First-principles data

formula	system	functional	remark	log10 of the rate per molecule in s⁻¹ under 100 Pa of the co-reactant (200 °C)	log10 of the rate per molecule in s⁻¹ under 100 Pa of the co-reactant (300 °C)	log10 of the rate per molecule in s⁻¹ under 100 Pa of the co-reactant (400 °C)
gas-phase reaction In(iPr-amd)3 + H2O → In(OH)(iPr-amd)2 + HiPr-amd	iPr-amd: N,N'-diisopropylacetamidinato	transition-state theory on ωB97M-V//PBE0-D3(BJ)	not checked against measurements; the saddle lies below the separated products; the barrier from the reactants' complex may be much higher	0.8	1.0	1.1
gas-phase reaction Mo(Me-amd)3 + H2 → MoH(Me-amd)2 + HMe-amd	Me-amd: N,N'-dimethylacetamidinato	transition-state theory on r2SCAN-D4//PBE0-D3(BJ)	not checked against measurements; oxidative addition wasn't searched	-12.2	-9.4	-7.4
gas-phase reaction TaMe5 + H2S → TaMe4(SH) + CH4	-	transition-state theory on ωB97M(2)//PBE0-D3(BJ)	not checked against measurements; the barrier from the reactants' complex may be much higher	-1.5	-1.0	-0.6
the gas-phase reaction Mg(Me-amd)2 + H2O → Mg(OH)(Me-amd) + HMe-amd	Me-amd: N,N'-dimethylacetamidinato	transition-state theory on ωB97M(2)//PBE0-D3(BJ)	not checked against measurements; the saddle lies below the separated products; the reactants first form a complex; the barrier from the reactants' complex may be much higher	4.4	5.4	5.6
gas-phase reaction La(OMe)3 + NH3 → La(NH2)(OMe)2 + MeOH	-	transition-state theory on ωB97M(2)//ωB97M-V	not checked against measurements; the saddle lies below the separated products; the reactants first form a complex; the barrier from the reactants' complex may be much higher	-1.7	0.0	1.2